Calculated properties

formula, space group, case, functional, remark, formation energy E_f [eV]
Sn3PtS4Se4, P3m1, "neutral Pt vacancy, 48-atom cell, from the pure elements", vdW-DF2, doubtful: it includes the strain energy of another functional's geometry, 3.92
Ba2ScSnO6, Fm-3m, "neutral H interstitial, 30-atom cell, from the pure elements", r2SCAN meta-GGA, -, -1.85
Fe4 Ni8 Y1, C2/m, "neutral interstitial O, 26-atom supercell, elemental reference states", HSE06 hybrid DFT, doubtful: it includes the strain energy of another functional's geometry, -1.33
Ga8 S2 Se3 Te3, Cm, "neutral S vacancy (site 1 of 2), 32-atom supercell, elemental reference states", HSE06+D3(BJ), doubtful: it includes the strain energy of another functional's geometry, 3.58
In3 Mg2 Rh1, Pmma, "neutral Mg self-interstitial, 24-atom supercell, elemental reference states", r2SCAN meta-GGA, -, 1.39
Hf2 Pd9 Sn1, P4/mmm, "neutral Hf vacancy, 24-atom supercell, elemental reference states", r2SCAN meta-GGA, -, 4.83
PdAu3Cu3Sn5, Cm, "neutral Au-on-Sn antisite (site 2 of 5), 36-atom cell, from the pure elements", HSE06 hybrid DFT, doubtful: it includes the strain energy of another functional's geometry, 0.73
La1 Ni6 Si4, P-6m2, "neutral Ni vacancy (12-fold site), 33-atom supercell, elemental reference states", HSE06 hybrid DFT, doubtful: it includes the strain energy of another functional's geometry, 1.56
Cd3 Mg2 Te6 Zn1, Cm, "neutral Mg vacancy (site 2 of 2), 36-atom supercell, elemental reference states", r2SCAN meta-GGA, -, 4.08
Ga2 La6 N1 O1, Fm-3m, "neutral La vacancy, 30-atom supercell, elemental reference states", HSE06 hybrid DFT, doubtful: it includes the strain energy of another functional's geometry, 1.62
C6 Hf2 Nb3 Ta1, P-3m1, "neutral Hf vacancy, 36-atom supercell, elemental reference states", r2SCAN meta-GGA, -, 6.47
HfGe2Si3N8, C2/m, "neutral N vacancy (next to 2 Ge and 2 Si), 56-atom cell, from the pure elements", r2SCAN+SOC, -, 3.85
InSb2Se3, P-3m1, "neutral Sb vacancy (3-fold site), 48-atom cell, from the pure elements", MACE-MPA-0 (machine-learned potential), doubtful: it includes the strain energy of another functional's geometry, 0.94
ordered Sc0.5Al0.5N, P4mm, "neutral Al on the Sc site (site 1 of 3), 48-atom supercell, elemental reference states", DFT (PBEsol), -, 1.17
Al3 As3 In2 P2, C2, "neutral As on the Al site (site 2 of 2), 30-atom supercell, elemental reference states", r2SCAN+D4, -, 2.84
Nb1 Ta4 Ti2, P-1, "neutral Ta on the Ti site, 35-atom supercell, elemental reference states", r2SCAN+SOC, doubtful: it includes the strain energy of another functional's geometry, 0.00
layered LiMoO2, R-3m, "neutral Li vacancy, 28-atom supercell, elemental reference states", optB88-vdW, doubtful: it includes the strain energy of another functional's geometry, 2.50
Hf2GaAl3, R-3m, "neutral Al-on-Hf antisite, 24-atom cell, from the pure elements", HSE06 hybrid DFT, doubtful: it includes the strain energy of another functional's geometry, 1.96
Ag2 La2 Si1 Sn1, P3m1, "neutral interstitial N, 24-atom supercell, elemental reference states", r2SCAN meta-GGA, doubtful: it includes the strain energy of another functional's geometry, -1.15
Ag1 Au3 Sr2, Cm, "neutral Au vacancy (site 3 of 3), 24-atom supercell, elemental reference states", optPBE-vdW, doubtful: it includes the strain energy of another functional's geometry, 1.23
Ag1 F6 V1, R-3, "neutral F vacancy, 32-atom supercell, elemental reference states", HSE06 hybrid DFT, doubtful: it includes the strain energy of another functional's geometry, 1.89
Ag9 Al1 Zn2, P4/mmm, "neutral Ag vacancy (site 3 of 4), 24-atom supercell, elemental reference states", r2SCAN-L, doubtful: it includes the strain energy of another functional's geometry, 0.51
C4 Si2 Ta3 Ti3, P-3m1, "neutral Ti on the Ta site (3-fold site), 48-atom supercell, elemental reference states", MACE-MPA-0 (machine-learned potential), -, -0.66
Ac1 Na2 Se4 Y1, P2/m, "neutral Ac on the Y site, 32-atom supercell, elemental reference states", r2SCAN meta-GGA, -, -0.09